Simulation summary

PaNa₃F₈ in I4/mmm, +2.4% strain along [001], no Poisson relaxation; r²SCAN (remark: doubtful); directionally averaged hole effective mass (harmonic mean) 3.009 mₑ
Ag3VO4 in P-1, +1% biaxial strain in the (001) plane; r²SCAN; directionally averaged hole effective mass (harmonic mean) 1.247 mₑ; ΔE vs. the undeformed cell 0.363 meV per atom; mean in-plane stress (negative in compression) 0.564 GPa
K2Li8TaNbO10 in P1, +1.6% biaxial strain in the (010) plane, other dimensions held; r²SCAN (remark: doubtful); directionally averaged hole effective mass (harmonic mean) 2.391 mₑ
CdMg3O4 in Cm; GGA-PBEsol; directionally averaged hole effective mass (harmonic mean) 1.101 mₑ
Ge₂SSe, two-dimensional (2D) nanosheet, +1.2% in-plane biaxial strain; revTPSS; directionally averaged hole effective mass (harmonic mean) 0.378 mₑ
AlYN₂ in P3m1, -2.4% (0001) biaxial strain, out-of-plane dimension fixed; GGA-PBE; directionally averaged hole effective mass (harmonic mean) 1.225 mₑ
In3GaAlP5 in Imm2, +3.6% shear strain between [100] and [010]; LAK; directionally averaged hole effective mass (harmonic mean) 0.280 mₑ
PbTiSr₂O₆ in Amm2; LDA+U (remark: doubtful); directionally averaged hole effective mass (harmonic mean) 1.434 mₑ
Sb₄S₃Se₃ in P2₁/m; r2SCAN+D3(BJ); directionally averaged hole effective mass (harmonic mean) 0.833 mₑ
Ti₂SrBaO₆ in P4/mmm, +2.4% isotropic strain within the (100) plane; GLLB-SC (remark: doubtful); directionally averaged hole effective mass (harmonic mean) 1.497 mₑ
HfAl₂MgO₆ in P4/mmm; GGA-PBE; directionally averaged hole effective mass (harmonic mean) 0.956 mₑ; isotropic shear modulus μ (Hill approximation) 114.3 GPa; Hill-averaged Young's modulus 288.0 GPa; c11 385.9 GPa; c12 108.0 GPa
Sn₃GeSi₂N₈ in C2, +1.6% [010] uniaxial strain; WC; directionally averaged hole effective mass (harmonic mean) 1.490 mₑ
SnSi2O6 in C2, -2% uniaxial strain along [001]; rev-vdW-DF2; directionally averaged hole effective mass (harmonic mean) 2.608 mₑ; ΔE vs. the undeformed cell 1.047 meV per atom; uniaxial stress (tension positive) -1.382 GPa
TiZrSr₂O₆ in Pmm2; r²SCAN (remark: doubtful); directionally averaged hole effective mass (harmonic mean) 1.372 mₑ
AlYPAs in R3m; DFT-LDA (remark: doubtful); directionally averaged hole effective mass (harmonic mean) 1.275 mₑ
NaCsF₂ in R-3m, +0.5% isotropic strain within the (0001) plane; GGA-PBE (remark: doubtful); directionally averaged hole effective mass (harmonic mean) 2.323 mₑ
Ga₃InP₄ in R3m, +2.4% (11-20) biaxial strain, out-of-plane dimension fixed; GGA-PBEsol; directionally averaged hole effective mass (harmonic mean) 0.188 mₑ; ΔE vs. the undeformed cell 13.66 meV per atom; mean in-plane stress (negative in compression) 4.184 GPa
In₂TeSe in Cm; PBE+D3(BJ) (remark: doubtful: the gap is so narrow that the bands may be inverted); directionally averaged hole effective mass (harmonic mean) 0.084 mₑ
MnBaO₃ in R3m, +1.5% isotropic strain within the (0001) plane; r²SCAN (remark: doubtful); directionally averaged hole effective mass (harmonic mean) 2.950 mₑ
GaBN₂ in Pmm2; r²SCAN (remark: doubtful); directionally averaged hole effective mass (harmonic mean) 0.707 mₑ
ZrGeO₄ in I-4m2; GGA-PBEsol (remark: doubtful); directionally averaged hole effective mass (harmonic mean) 5.461 mₑ
In3Al3PAs5 in P3m1, -1.5% biaxial strain in the (0001) plane; DFT-LDA; directionally averaged hole effective mass (harmonic mean) 0.140 mₑ; ΔE vs. the undeformed cell 5.133 meV per atom; mean in-plane stress (negative in compression) -2.251 GPa
BiCuSCl₂ in Cmcm; r²SCAN (remark: doubtful); directionally averaged hole effective mass (harmonic mean) 1.192 mₑ
BaCaTi2O6 in P4/mmm, +3.6% shear strain between [110] and [001]; GGA-PBE (remark: doubtful); directionally averaged hole effective mass (harmonic mean) 1.253 mₑ